Computed values

Within DFT (PBE), BaAs (Pnma) is found to have a crystallographic density D_x of 5.49 g/cm³, a formation energy ΔE_cp relative to the most competing phases of 105 meV per atom and an E_coh of 3.41 eV per atom.